DFT results

Ga2 Ge2 O8 Sr1 [C2/c], compare: structure / PBEsol against the same structure relaxed again / PBEsol energy relative to the lower-energy structure in its trial report 25 meV/atom
Ca2SiS4 [Pnma] / DD-RSH-CAM / calculated lowest direct band-to-band transition energy minus band gap in DD-RSH-CAM 0.00 eV
MgSi24O48 [P1], no spin / r²SCAN / volume per atom 13.2 Å³ per atom
In6 Se7 [P21/m] / r2SCAN+rVV10 / enthalpy of formation -0.65 eV atom⁻¹